BaClBr (#129) | DFT (PBE) | crystallographic density Dx 4.227 g/cm3 | average distance from each atom to its closest neighbor 3.175 Å | lattice constant a 4.920 Å | c lattice constant 8.201 Å | Cl-site bond length averaged over the 4 nearest neighbours 3.113 Å; vs experiment: BaClBr (Pnma): density 4.5 g/cm³ (Eu-doped)
H4CoO2Cl2 (#71) | DFT (PBE) (remark: doubtful: the cell's symmetry or starting geometry may have kept it from a lower structure) | crystallographic density Dx 2.265 g/cm3 | average distance from each atom to its closest neighbor 1.368 Å | lattice constant a 3.605 Å | cell length b 8.109 Å | c lattice constant 8.320 Å | Co-site bond length averaged over the 2 nearest neighbours 2.015 Å; vs experiment: H4CoO2Cl2 (C2/m): density 2.477 g/cm³ (298 K, specific gravity 25/25 C)
WNiAl2 intermetallic (#225) | DFT (PBE) | crystallographic density Dx 8.829 g/cm3 | average distance from each atom to its closest neighbor 2.626 Å | lattice constant a 6.065 Å | W-site bond length averaged over the 8 nearest neighbours 2.626 Å
LiTaSe3 (lithium tantalum selenide) (#167) | r2SCAN meta-GGA | crystallographic density Dx 6.281 g/cm3 | average distance from each atom to its closest neighbor 2.526 Å | lattice constant a 6.742 Å | c lattice constant 17.12 Å | Ta-site bond length averaged over the 6 nearest neighbours 2.560 Å
In3Sb (indium antimonide) (#25) | DFT (PBEsol) | crystallographic density Dx 7.403 g/cm3 | average distance from each atom to its closest neighbor 3.181 Å | lattice constant a 3.181 Å | cell length b 5.350 Å | c lattice constant 6.145 Å | In-site bond length averaged over the 12 nearest neighbours 3.342 Å
TiTaC2 (P-6m2) | DFT (PBEsol) | crystallographic density Dx 8.479 g/cm3 | average distance from each atom to its closest neighbor 2.099 Å | lattice constant a 3.635 Å | c lattice constant 4.327 Å | Ta-site bond length averaged over the 4 nearest neighbours 2.115 Å
SrTiO3 (STO) (#99) | DFT (PBEsol) | crystallographic density Dx 5.146 g/cm3 | average distance from each atom to its closest neighbor 2.079 Å | lattice constant a 3.894 Å | c lattice constant 3.905 Å | Sr-site bond length averaged over the 12 nearest neighbours 2.756 Å; vs experiment: SrTiO3 (Pm-3m): density 5.123 g/cm³ (298 K)
Ca2SnO4 (calcium orthostannate) (#14) | DFT (PBEsol) | crystallographic density Dx 4.138 g/cm3 | average distance from each atom to its closest neighbor 2.052 Å | lattice constant a 5.820 Å | cell length b 8.101 Å | c lattice constant 9.859 Å | cell angle beta (conventional cell) 114.8 °